Calculated properties

α-Bi2SeO5 (Aem2), -4.5% biaxial strain in the (100) plane, other dimensions held by r2SCAN+D4 (remark: doubtful) → harmonic mean of the directional hole effective masses 2.378 m0
AlGaN2 (P3m1), +2% uniaxial strain along [1-100], other dimensions held by AM05 → harmonic mean of the directional hole effective masses 0.590 m0
Cu7LiO4 (P2/m) by WC → harmonic mean of the directional hole effective masses 0.508 m0
Ag3O4P (C2/c), +2% biaxial strain in the (010) plane by DFT (PBE) → harmonic mean of the directional hole effective masses 1.617 m0, energy difference ΔE with respect to the unstrained lattice 1.956 meV per atom, mean in-plane stress σ_∥ (positive = tensile) 1.184 GPa
HfO6Pb2Ti (P4mm) by r2SCAN meta-GGA → harmonic mean of the directional hole effective masses 0.566 m0
thortveitite (Sc2Si2O7) (C2/m), +3% biaxial strain in the (001) plane by GLLB-SC → harmonic mean of the directional hole effective masses 2.537 m0
BaO6SrTiZr (Pmm2), +1.5% uniaxial strain along [001], other dimensions held by vdW-DF-C09 (remark: doubtful) → harmonic mean of the directional hole effective masses 1.261 m0
LaNaO6Zr2 (P4/mmm), at 12 GPa by r2SCAN meta-GGA (remark: doubtful) → harmonic mean of the directional hole effective masses 1.403 m0
GaO6Sc3 (R3), -1.5% biaxial strain in the (11-20) plane by vdW-DF (remark: doubtful) → harmonic mean of the directional hole effective masses 1.415 m0
Ba2O9Sn3Sr (Cmmm) by r2SCAN meta-GGA (remark: doubtful) → harmonic mean of the directional hole effective masses 1.041 m0
3R-CuO2Y by vdW-DF-cx (remark: doubtful) → harmonic mean of the directional hole effective masses 1.663 m0
Hf2O8TiZr (I-4), +2.4% biaxial strain in the (100) plane by DFT (PBEsol) (remark: doubtful) → harmonic mean of the directional hole effective masses 1.977 m0
GaSe, sheet by DFT (PBEsol) → harmonic mean of the directional hole effective masses 3.224 m0, mean 2D Young's modulus 71.16 N/m
Ge2SbScSe5 (P3m1) by GLLB-SC → harmonic mean of the directional hole effective masses 0.775 m0
B3GaP4 (P-43m) by TPSS → harmonic mean of the directional hole effective masses 0.248 m0
AlGaIn2Se6 (Cm) by DFT (PBEsol) → harmonic mean of the directional hole effective masses 0.689 m0
S8Se2Sn4Zr (P3m1) by rev-vdW-DF2 → harmonic mean of the directional hole effective masses 0.563 m0
GeO6SnZn2 (R3), +2% uniaxial strain along [0001] by DFT (PBE) (remark: doubtful) → harmonic mean of the directional hole effective masses 2.114 m0
HfSnSi2O8 (I-4m2) by r2SCAN meta-GGA → harmonic mean of the directional hole effective masses 2.232 m0
BaPbSn2O6 (P4/mmm) by r2SCAN meta-GGA (remark: doubtful) → harmonic mean of the directional hole effective masses 1.429 m0
O8Si3Ti (R-3m), -2.25% biaxial strain in the (11-20) plane, other dimensions held by DFT (PBEsol) → harmonic mean of the directional hole effective masses 1.984 m0, energy difference ΔE with respect to the unstrained lattice -8.197 meV per atom, mean in-plane stress σ_∥ (positive = tensile) 0.505 GPa
C5Si (P3m1), -1.5% biaxial strain in the (0001) plane by non-SCC DFTB+LJ (tight binding) → harmonic mean of the directional hole effective masses 0.559 m0, energy difference ΔE with respect to the unstrained lattice 6.370 meV per atom, mean in-plane stress σ_∥ (positive = tensile) -9.049 GPa
wurtzite CSn (P6_3mc), +1.5% biaxial strain in the (0001) plane by DFT (PBE) → harmonic mean of the directional hole effective masses 0.173 m0, energy difference ΔE with respect to the unstrained lattice 6.485 meV per atom, mean in-plane stress σ_∥ (positive = tensile) 4.270 GPa
HfO6TiZr (P3m1) by DFT (PBE) → harmonic mean of the directional hole effective masses 0.709 m0